DFT results

With r2SCAN+rVV10, we obtain for Al-doped antipolar orthorhombic Pbca Hf0.5Zr0.5O2 with 6.25% Al on the cation sites and 1.56% charge-compensating O vacancies on the O sites (lattice-matched to the polar phase's (001) plane under +2% biaxial strain, own minimum-energy orientation, cation disorder from a single Hf15Zr15Al2O63 SQS) a volume per cation site of 33.64 Å³ and a mean in-plane stress (positive if tensile) of 7.5 GPa. Calculations on wurtzite-type AlN with ytterbium substituted on 33.3% of the cation sites (stress-free, single Al32Yb16N48 special quasirandom structure, collective polarization reversal through the hexagonal-BN-like intermediate) with r2SCAN+rVV10 (remark: 4f levels left out) yield a volume per cation site (at the transition state) of 23.62 Å³, a c/a ratio (at the transition state) of 1.284 and a computed band gap (at the transition state) of 1.95 eV. Calculations on bismuth-doped tetragonal Hf0.5Zr0.5O2 (space group P42/nmc) with Bi on 18.8% of its cation sites and compensating vacancies on 4.69% of its O sites (zero stress, one Hf13Zr13Bi6O61 special quasirandom structure (SQS)) with r2SCAN+rVV10 (remark: the tetragonal cell is distorted, and is tetragonal only on average) yield a volume per cation site of 34.73 Å³. With r2SCAN+rVV10, we obtain for wurtzite-structure AlN containing 16.7 at.% calcium and 16.7 at.% titanium relative to total cations ((0001)-oriented film at -2% biaxial strain, single Al32Ca8Ti8N48 special quasirandom structure) a volume per cation site of 22.80 Å³, a c/a ratio of 1.630, a mean internal parameter u of 0.3799 and a mean in-plane stress (positive if tensile) of -6.7 GPa.